Computed values

orthorhombic Zn5Au3Sr2 (130) surface (Ibam) by r²SCAN → γ_surf 0.82 J/m²
Zr4Rh2N (Fd-3m) by r²SCAN → elongation of the equilibrium crystal shape 1, equilibrium crystal shape (ECS) flatness 1, Wulff-shape surface energy Σγ_hkl A_hkl/ΣA_hkl 2.08 J/m², formation energy of a 5-nanometer particle -0.839 eV per atom, Wadell sphericity of the Wulff polyhedron 0.99
Cs12Ir3VF28 (Immm) by r²SCAN → mean atomic volume 20.4 A^3/atom
monoclinic Nb2Ti (31-1) surface (C2/m) by r²SCAN → γ_surf 2.14 J/m²
scheelite-type VYO4, interstitial Ag atom by the study of a defect in HSE06 (with r2SCAN's lattice and size correction) → EC − ED (HSE06) 1.52 eV, HSE06 ionization energy of the deepest defect level, measured from the nearer band edge 1.52 eV
monoclinic Ti4Bi2O11 (C2/m), neutral missing O atom by r²SCAN → net magnetic moment of the vacancy supercell relative to the pristine supercell 0.00 μB
monoclinic SnTi5Mg4O16 (Cm) by r2SCANh → magnetic moment per atom 0.00 Bohr magnetons per atom
Ag2CdGeS4 (Pmn21), (010) surface, atoms: as cut by r2SCAN+rVV10 → IE (semilocal DFT) 5.24 eV, electron affinity χ from a semilocal functional 4.17 eV
orthorhombic GeSe2 (Fdd2) by r2SCAN+rVV10 → mean atomic volume 29.1 A^3/atom
orthorhombic Fe4MnSi3 (Amm2), interstitial F atom by r²SCAN → binding energy of a single interstitial F atom 0.79 eV, volume change on inserting one F atom 6.2 Å3, difference in total cell magnetic moment (with minus without one interstitial F atom) -2.15 μB
trigonal Cr2AlO6 (P321) by r²SCAN → mean atomic volume 9.0 A^3/atom
Ni2P (P-62m) by r2SCAN+rVV10 → magnetic moment per atom 0.00 Bohr magnetons per atom
monoclinic VTi2O5 (C2/c) by r2SCAN+U+rVV10 → K0 194 GPa
tetragonal Pd15Sb (P4/mmm) by r²SCAN (remark: the magnetic order is undecided) → site magnetic moment (max.) 0.28 μB, saturation magnetization 0.13 T, Fermi-level spin polarization magnitude 43 %, min(E_non-FM) − EFM 1 meV per magnetic atom
cubic Zr16BC15 (Im-3m), no spin by r²SCAN → mean atomic volume 13.2 A^3/atom
hexagonal InPdEr (P-62m) by r²SCAN (remark: 4f levels left out) → computed Eg 0.00 eV